Calculated properties

Q: What does HISS give for interstitial W in wurtzite GaN in P63mc (net spin 0 μB at charge +6 and 1 μB at charge +5, in a metastable form at charge +5) (remark: the same atoms are lower as another defect; an unsure charge correction)?
A: The ΔQ (+6/+5) is 1.88 amu^½ Å and the largest shift in atomic position between the relaxed +6 and +5 charge states is 0.08 angstrom.

Task: estimate the r2SCAN+rVV10//rev-vdW-DF2 result for the reaction SiH2N(CH3)2* → SiHN(CH3)2* + H* on Si-terminated hexagonal MoSi2(10-11) (remark: not checked against measurements; the surface itself rearranges).
Answer: reaction energy relative to isolated adsorbed species, without coadsorbate interactions -0.56 eV

Q: What does DFT (r2SCAN) give for Mg_Zn-Si_Zn in zincite (ZnO) (charge +2, atom: Si with 4 O at 1.66 to 1.67 Å, part of the defect)?
A: The Si Bader charge q (ground state) is 3.19 e.

Task: estimate the CCSD(T)//PBE0-D3(BJ) result for the gas-phase reaction Fe(dmbd)(CO)3 → Fe(CO)3 + dmbd (dmbd: 2,3-dimethylbutadiene) (remark: not checked against measurements; a large T1 diagnostic).
Answer: ΔH_diss(298 K) of the bond 326.9 kJ mol⁻¹

Q: What does ωB97M(2)//PBE0-D3(BJ) give for the gas-phase reaction AlCl2Br → AlClBr + Cl (remark: not checked against measurements)?
A: The ΔH_diss(298 K) of the bond is 476.7 kJ mol⁻¹.

Q: What does RPBE//rev-vdW-DF2 give for the transfer of one hydrogen atom from adsorbed CHNH₂ to the Mo/N-terminated β-Mo₂N(001) surface to leave adsorbed CNH₂ (remark: not checked against measurements)?
A: The reaction energy relative to isolated adsorbed species, without coadsorbate interactions is -0.48 eV.

Q: What does PBEsol on r2SCAN+rVV10 geometries give for a free-standing (111) film of 8 cation layers cut from polar orthorhombic (Pca21) Hf0.5Zr0.5O2 (polar axis c, Hf and Zr in alternate planes, with 4 H2O taken up on each face per 45 Å² cell) (remark: not checked against measurements; some molecules are loosely bound and turn easily; sensitive to the arrangement of H)?
A: The vacuum level difference between the polar faces (positive minus negative) is -4.03 eV.

Q: What does DFT (r2SCAN) give for a Zn atom (bonded to 4 O; 3.56 Å from the defect) at an O vacancy (charge +2; the missing O was bonded to 1 Ga and 2 Zn; nearest metals Zn at 2.4 Å, Zn at 2.5 Å, Ga at 3.0 Å, Zn at 3.6 Å and Zn at 3.6 Å) in amorphous 1:1:2 indium-gallium-zinc oxide (remark: such values missed their lab check; a learned potential made the glass)?
A: The ⁶⁷Zn quadrupolar coupling constant C_Q is 24.8 MHz and the quadrupole asymmetry parameter η is 0.85.

Task: estimate the r2SCAN-D4//ωB97X-D3(BJ) result for the gas-phase dissociative electron attachment e⁻ + InMe3(CO) → InMe3⁻ + CO (remark: not checked against measurements).
Answer: thermochemical threshold Eth(0 K) -0.15 eV

Q: What does r2SCAN-D4//PBE0-D3(BJ) give for the gas-phase reaction CdF2 → CdF + F?
A: The ΔH_diss(298 K) of the bond is 428.6 kJ mol⁻¹.

Task: estimate the ωB97M-V//ωB97X-D3(BJ) result for the gas-phase dissociation Mo(NtBu)2Cl⁻ → Mo(NtBu)Cl⁻ + NtBu (remark: not checked against measurements; far from the other functionals).
Answer: ΔE_diss(0 K) 4.67 eV

Q: What does PBEsol ΔSCF on r2SCAN+rVV10 geometries give for a Ti atom (bonded to 4 Cl, and to 2 Mo of the surface) of intact adsorbed TiCl4 on bare Mo(110) (coverage 0.89 per nm²) (remark: its lab check passed, but had no case like this; partly dissociated, with a bond stretched by over 18%; its calibration, in a metal, may not carry over; at best metastable, as a reacted form is lower; less sure for a transition metal in a compound)?
A: The binding energy Eb of the titanium 2p3/2 level with respect to the Fermi energy after calibration to one experimental line is 454.17 eV.

Q: What does HSE06 on r2SCAN geometries give for an O atom (bonded to 2 In and 1 Ga; 3.98 Å from the defect) at interstitial H (charge +1; as a hydroxyl; nearest metals Ga at 2.5 Å, Ga at 2.6 Å, In at 2.7 Å, In at 3.0 Å and In at 3.0 Å) in amorphous In-Ga oxide (In:Ga = 1:1) (remark: such values missed their lab check; a learned potential made the glass)?
A: The ¹⁷O quadrupole coupling C_Q (eQV_zz/h) is 4.94 MHz.

Task: estimate the ωB97M-V//ωB97X-D3(BJ) result for gaseous Se(SiMe3)F (name: fluoro(trimethylsilyl)selenium).
Answer: Se 4p character of the orbital vacated on vertical ionization 84 %, F 2p character of the orbital vacated on vertical ionization 8 %, C 2p character of the orbital vacated on vertical ionization 5 % and RMS radius of the orbital vacated by vertical ionization 1.6 angstrom

Task: estimate the PBE0-D3(BJ)//ωB97X-D3(BJ) result for gas-phase dissociative attachment (e + Ti(SH)₃ → SH + Ti(SH)₂⁻) (remark: not checked against measurements; a ground state's spin is unsure).
Answer: thermochemical threshold Eth(0 K) 2.21 eV

Task: estimate the PBE0-D3(BJ) result for the gas-phase reaction Al(Me-amd)(C2H5)2 → Al(C2H5)2 + Me-amd (Me-amd: N,N'-dimethylacetamidinate) (remark: not checked against measurements).
Answer: reaction enthalpy at 298 K 482.9 kJ mol⁻¹ and entropy change of the reaction at 298 K and 1 bar 199 J/(mol K)

Task: estimate the B2GP-PLYP-D3(BJ)//ωB97X-D3(BJ) result for the gas-phase dissociative electron attachment e⁻ + Mo(iPr)F5 → MoF5 + iPr⁻ (remark: not checked against measurements).
Answer: thermochemical threshold Eth(0 K) 1.49 eV

Q: What does rev-vdW-DF2//r2SCAN+rVV10 give for an inhibitor layer of (diethylamino)trimethylsilane (bound by SiMe3(NEt2) → SiC7H18N* + ½ H2) on bare Ru(0001) (1.57 nm² cell) (remark: r2SCAN+rVV10 missed its lab check on layers' densities and losses)?
A: The saturation coverage θ_sat (filled until no sites remain or further molecules gain over 1.0 eV less than the first) is 1.9 molecules per nm².

Task: estimate the CCSD(T)//ωB97X-D3(BJ) result for the gas-phase ion-pair formation e⁻ + tmeda → (CH3)2NCHCH2N(CH3)2⁺ + H⁻ + e⁻ (parent molecule: tetramethylethylenediamine) (remark: not checked against measurements).
Answer: thermochemical threshold Eth(0 K) 8.18 eV

Q: What does DFT (r2SCAN) give for an O vacancy with added NH near the a-Al₂O₃/a-In₃GaZn₂O₈ interface (a-In₃GaZn₂O₈ side of interface 1, d = 0.4 Å) (remark: one site in one model; the glass itself may hold the carrier; includes a wider rearrangement of the stack; the same calculation in HSE06 missed its lab check)?
A: The trap energy ET − EV for the +3/0 transition, with respect to the a-In₃GaZn₂O₈ valence band is 0.65 eV.

Task: estimate the DFT (PBEsol) result for Si randomly substituted for Ta in TaN in P6̄m2 (Ta-site fraction 12%, overall site fraction 5.9/100).
Answer: typical Si–Si nearest-neighbor distance 3.07 angstrom, typical distance d(Si–Ta) to the closest Ta atom 2.62 angstrom, typical distance d(Si–N) to the closest N atom 1.89 angstrom, typical Ta–Ta nearest-neighbor distance 2.86 angstrom, typical distance d(Ta–N) to the closest N atom 2.16 angstrom and typical N–N nearest-neighbor distance 2.81 angstrom

Q: What does a collision-limit estimate on r2SCAN-D4//PBE0-D3(BJ) give for the gas-phase reaction [Lu(OiPr)3]2 → 2 Lu(OiPr)3 (remark: not checked against measurements)?
A: The log10 of the upper-bound first-order rate constant (s⁻¹) in the high-pressure limit at 200 °C is -10.7, the log10 of the upper-bound first-order rate constant (s⁻¹) in the high-pressure limit at 300 °C is -4.6 and the log10 of the upper-bound first-order rate constant (s⁻¹) in the high-pressure limit at 400 °C is -0.3.

Task: estimate the transition-state theory on rev-vdW-DF2//r2SCAN+rVV10 result for the reaction [C8H20NSi]* + HfCp(NMe2)3 → NMe2* + [C8H20NSi]Hf(C5H5)(NMe2)2* (HfCp(NMe2)3 = (cyclopentadienyl)tris(dimethylamido)hafnium) at a full inhibitor layer of butyl(dimethylamino)dimethylsilane (bound by SiMe2(nBu)(NMe2) → SiC8H20N* + ½ H2; 1.3 per nm²), less one molecule per cell, on bare Cu(111) (1.48 nm² cell, gas at 10 Pa) (remark: not checked against measurements; from a constrained structure, not a true saddle; the final products' energy is unknown; with estimated vibrations).
Answer: log10(r_net / s⁻¹) per site at 150 °C, competing reactions neglected -22.5, log10(r_net / s⁻¹) per site at 250 °C, competing reactions neglected -18.7 and log10(r_net / s⁻¹) per site at 350 °C, competing reactions neglected -16.1

Q: What does r2SCAN ΔSCF give for the V_Si defect in beta-Si₃N₄ (charge -2, on the N site with 3 Si at 1.73 Å, atom: Si with 4 N at 1.62 to 1.77 Å, 2.9 Å from the defect) (remark: such values missed their lab check; the frozen core may make Si's shifts 10 to 20% too large)?
A: The EB(Si 2p) − EB(Si 2p, perfect crystal) is -1.95 eV, the initial-state contribution to the Si 2p core-level shift relative to the perfect crystal is -1.94 eV and the final-state term of the Si 2p CLS (referenced to the defect-free bulk) is -0.01 eV.